RPBE predicts that a substitutional In impurity paired with a vacancy in bcc Nb (at the global minimum of its migration energy profile) (remark: a rival form or path lies close; the same calculation in PBEsol missed its lab check) has a minimum principal component of the elastic dipole tensor (positive = expansive) of -6.2 eV, an intermediate eigenvalue of the elastic dipole tensor (positive for lattice expansion) of -3.2 eV and a largest eigenvalue of the defect force-dipole tensor (positive when the defect expands the lattice) of -3.2 eV.
r²SCAN predicts that Zn2SnO4 (P4122) with W on 6.25% of the Zn sites (1.5×10²¹ cm⁻³) (periodic array of neutral dopants, site beside 6 O, at the undoped r2SCAN lattice, site symmetry 2, no spin-orbit coupling) (remark: not checked against measurements) has a calculated undoped host band gap of 2.006 eV.
r2SCAN on r2SCAN+rVV10 geometries gives a W atom (in C4O4W; bonded to 4 C, and to 4 Al of the surface) of the adsorbed product of the step W(CO)5* → W(CO)4* + CO* (earlier: W(CO)6 dissociates at its bond to CO) on bare Al(111) (coverage 0.91 per nm²) (remark: the product may have lower forms) a Bader effective charge of tungsten in the ground state of 0.29 e, a W Bader charge (core-hole state, incl. hole charge) of -0.18 e and an increase in the adsorbate's Bader electron population with the core hole (an overestimate of the charge transfer) of 1.12.
r2SCAN on r2SCAN+rVV10 geometries gives intact adsorbed HfCp(NMe2)3 on bare β-Si3N4(0001) (coverage 0.67 per nm²) (remark: the surface is metastable, as it has a lower form; partly dissociated, with a bond stretched by over 18%; at best metastable, as a reacted form is lower) a change in the vacuum energy level from the adsorbate-free to the adsorbate-covered surface of -1.32 eV.
PBEsol on HSE06 geometries predicts that substitutional Zr on the Hf site paired with the O vacancy in polar orthorhombic HfO2 in #29 (charge -1, spin 1/2, on the O site with 4 Hf at a mean 2.18 Å, about C1 symmetry, nucleus: Zr with 6 O at 2.10 to 2.42 Å, part of the defect and with the most spin) (remark: hardly checked against measurements for such a metal; much of the isotropic part may be the PAW potential's error; the isotropic part is numerically unsure by about 3 MHz; the electron may be partly the host's own; the orbital term is left out, and may be large; the isotropic part lacks core polarization) has a ⁹¹Zr Fermi contact term A_iso of 34.0 MHz.
rev-vdW-DF2 predicts that the surface reaction AlI2* + CuCl* → AlClI2* + Cu* on an Al/Cu-terminated η2-CuAl(001) slab in the b < c < a axis setting has a length of the breaking Cu-Cl bond in the transition state of 2.52 angstrom, a d(Al–Cl) at the transition state for the incipient bond of 2.92 angstrom, a transition-state imaginary-mode wavenumber with immobile slab atoms, sign dropped of 72 1/cm, a net charge on the adsorbate at the saddle point (Bader partitioning) of -0.76 e and a zero-point energy contribution to the forward activation barrier of -0.01 eV.
r²SCAN predicts that As at the Σ11 (332)[1-10] symmetric tilt grain boundary in bcc Mo (most stable interstitial site, one solute atom per 0.93 nm²) (remark: this method missed its lab check) has a segregation energy relative to a substitutional site in bulk Mo (negative = favorable segregation) of -0.38 eV.
r²SCAN gives an O atom (bonded to 3 In and 1 Zn; 3.43 Å from the defect) at an O vacancy holding one H (charge +1; as H on metal; the missing O was bonded to 1 In and 2 Ga; nearest metals Ga at 1.7 Å, Ga at 2.2 Å, In at 2.3 Å, In at 3.0 Å and Zn at 3.4 Å) in In-Ga-Zn oxide (amorphous, 2:1:1 metal atomic ratio) (remark: such values missed their lab check; a learned potential made the glass) a ¹⁷O C_Q of 2.07 MHz and a η (EFG) of 0.69.
ωB97M-V/C-PCM//B3LYP-D4 gives the aqueous oxidation of the Si-Si bond of Si(SiH3)3-SiH3 (a cluster model of silicon) by ClO⁻ (3 further explicit waters, etchant at 1 mol/L, multistep oxidation) (remark: this method missed its lab check; the change with temperature is unreliable; only the oxidant's O transfer was searched, and its Cl transfer may be much faster) a log10 of the pseudo-first-order Eyring rate constant per bond in s⁻¹ at 80 °C and 1 mol/L etchant of 3.6.
LAK on r2SCAN geometries gives a Zn atom (neighbours O at 1.92, 1.93, 1.93 and 2.25 Å; nearest metal In at 3.23 Å; 2.86 Å from the defect) at interstitial H (charge +1; as a hydroxyl; nearest metals In at 2.5 Å, In at 2.6 Å, Zn at 2.7 Å, In at 2.8 Å and Zn at 2.9 Å) in amorphous In-Zn oxide (In:Zn = 2:1) (remark: such values missed their lab check; a learned potential made the glass) an electric quadrupole interaction constant C_Q(⁶⁷Zn) of 36.5 MHz and a η (EFG) of 0.32.
rev-vdW-DF2 gives Sc(Me-amd)Cp adsorbed on Sc/Si-terminated ScSi(010) (axes c < a < b) (Me-amd: N,N'-dimethylacetamidinate) (remark: this method missed its lab check) an energy of formation from Sc(s), CH4(g), NH3(g) and H2(g) of 5.13 eV.
RPBE at r2SCAN's lattice gives substitutional N on the O site paired with substitutional Na on the Mg site in rock-salt MgO (charge +4, Cs symmetry, local vibrational mode: the 3rd highest of 3) (remark: its lab check passed, but had no case like this) a mode frequency (harmonic) of 750 1/cm.